When LiBaAs (space group P4/nmm) is calculated with SevenNet-l3i5 (machine-learned potential), the minimum optical phonon frequency ω_min at the Γ point (imaginary modes negative) is 53.57 cm⁻¹. When Ca₂PdPt (space group Fm3̄m) is calculated with r2SCAN, the λ_e-ph is 0.099 and the mean free path of electrons at 300 K is 32.55 nm.